Task: estimate the r2SCAN+rVV10 result for rhombohedral BiLa2Se (space group R-3m).
Answer: DOS at the Fermi level 0.48 per eV per atom

Q: What does r2SCAN+rVV10 give for monoclinic C10H2F6 (space group P2_1/c)?
A: The cell volume per atom is 10.5 A^3/atom.

Task: estimate the DFT (r2SCAN) result for CrNi9Si2 (space group P4/mmm).
Answer: Im ε_inter at ħω = 0.5 eV 65, Im ε_inter at ħω = 0.75 eV 58, Im ε_inter at ħω = 1 eV 64, Im ε_inter at ħω = 1.25 eV 52, Im ε_inter at ħω = 1.5 eV 50 and Im ε_inter at ħω = 2 eV 28

Q: What does r2SCAN shifted to the HSE06 gap with spin–orbit coupling give for orthorhombic Tl3FrCl4 (space group Cmmm)?
A: The photon energy at which the direct absorption coefficient reaches 1 μm⁻¹ is 3.44 eV, the theoretical E_onset − Eg is 0.08 eV, the photon energy at which the direct absorption coefficient reaches 10 μm⁻¹ is 4.12 eV, the α_direct at λ = 589 nm is 0.00 per μm and the ideal solar cell efficiency η (thickness L = 0.5 μm, direct absorption) is 1.4 %.

Q: What does DFT (r2SCAN) give for TlMgTeI (space group P3m1)?
A: The band gap Eg neglecting spin-orbit coupling (r2SCAN) is 2.19 eV.

Task: estimate the r2SCAN+U+rVV10 result for cubic MnNiRb2Br6 (space group Fm-3m).
Answer: minimum Ni–Br interatomic distance 2.56 Å, minimum Mn–Br interatomic distance 2.65 Å and minimum Rb–Br interatomic distance 3.69 Å

Task: estimate the r2SCAN+rVV10 result for monoclinic AuYGeTe3 (space group P2_1/m).
Answer: band gap pressure coefficient -157 meV/GPa, theoretical dE_g/d ln V 4.35 eV, theoretical hydrostatic deformation potential of the lowest direct gap (dE/d ln V) 3.90 eV and hydrostatic bulk modulus 27.7 GPa

Q: What does r2SCAN+rVV10 give for orthorhombic EuFrSiS4 (space group P2_12_12_1)?
A: The mean Bader effective charge QB of Fr is 0.85 e, the mean Bader effective charge QB of Eu is 1.80 e, the mean Bader effective charge QB of Si is 2.70 e and the mean Bader effective charge QB of S is -1.34 e.

Q: What does r2SCAN+rVV10 give for rhombohedral Bi2Se3 (space group R-3m)?
A: The electron density-of-states effective mass is 0.20 m0, the conduction band effective density of states Nc at room temperature is 2.3e+18 cm⁻³, the ΔE to next CB is 1.01 eV, the effective mass of holes is 0.37 m0, the DOS effective mass m*_DOS (holes) is 0.35 m0 and the effective density of states at the valence band edge at room temperature is 5.3e+18 cm⁻³.
As measured, it has a hole mass of 0.12 m_e.

Q: What does DFT (r2SCAN) give for RbAmO2 (space group P63/mmc)?
A: The minimum Am–O interatomic distance is 2.39 Å and the minimum Rb–O interatomic distance is 2.95 Å.

Task: estimate the DFT (r2SCAN) result for orthorhombic OsK3H7 (space group Fmm2).
Answer: formation enthalpy -0.35 eV atom⁻¹

Q: What does DFT (r2SCAN) give for CaMg2Zn9 (space group R-3m)?
A: The average Bader volume of Ca is 13.7 Å^3, the average Bader volume of Mg is 6.9 Å^3 and the average Bader volume of Zn is 18.9 Å^3.